Calculated properties

strained Ge(001)-2x1:H (−3.0% in-plane, negative for compression), reaction H* + H* → H2(g) (recombinative desorption) at the two atoms of one dimer (Ge-H and Ge-H), 2.41 nm² supercell / HSE06-D3(BJ)//r2SCAN+rVV10 with a ωB97M-V cluster correction (remark: r2SCAN+rVV10 missed its lab check on barriers) / activation barrier 2.51 eV / reverse barrier (from the adsorbed products) 1.13 eV
clean (0001) surface of ruthenium, reaction AlH3(NMe3) → AlH2(NMe3)* + H* (AlH3(NMe3) = trihydrido(trimethylamine)aluminium), surface cell area 1.01 nm² / optB88-vdW//r2SCAN+rVV10 (remark: r2SCAN+rVV10 missed its lab check on barriers) / activation barrier (from the adsorbed state) 0.12 eV / transition-state energy (relative to the separated reactants) -3.77 eV